First-principles data

Task: estimate the r²SCAN+rVV10 result for the (010) surface of monoclinic TbNbO4 (remark: 4f levels left out).
Answer: electron affinity χ from a semilocal functional 3.55 eV and semilocal ionization energy 7.68 eV

Task: estimate the r2SCAN result for Ti7W6O30 (#143) (remark: the magnetic order is undecided).
Answer: maximum local magnetic moment 0.40 μB, spontaneous magnetization 0.04 T, magnitude of the spin polarization at the Fermi level 31 % and ferromagnetic stabilization energy relative to the lowest competing magnetic order 0.0 meV per magnetic atom

Task: estimate the the study of a defect (r²SCAN, against HSE06's band edges) result for Li incorporated on the Cd sublattice in ordered Cd0.8Zn0.2S (#160).
Answer: defect formation energy for a midgap Fermi level, minimized over the allowed atomic chemical potentials 0.29 eV

Q: What does r2SCAN give for In4SnS8 (#160) (temperature: 300, doping: 20)?
A: The complexity factor N_v*K* at an electron doping level of 10²⁰ cm⁻³ and T = 300 K is 0.7, the n-type PF_best/PF_worst at 300 K and the optimal doping for the best axis is 1.4, the p-type Fermi surface complexity factor N_v*K* at 10²⁰ cm⁻³ and 300 K is 4.5 and the peak σS² along the most favourable axis relative to σS² along the least favourable axis at equal p-type doping (300 K) is 1.4.